Computed values

- Hf₅NiSn₃ (P6₃/mcm): r²SCAN bulk elastic modulus 126 GPa
- Ti₅Nb₂O₁₄ (P4₂/mnm): r²SCAN bulk elastic modulus 221 GPa
- Tb₂SnTe (I4₁/amd): r²SCAN bulk elastic modulus 59 GPa
- Zr₂TaB₆ (P6/mmm): r²SCAN bulk elastic modulus 265 GPa
- rhombohedral perovskite LaCuO₃: r2SCAN+rVV10 bulk elastic modulus 182 GPa
- Cu₂AlS₃ (Cc): r2SCAN+rVV10 bulk elastic modulus 90 GPa
- CuZnZrTe3 (C2/m): r2SCAN+rVV10 bulk elastic modulus 27 GPa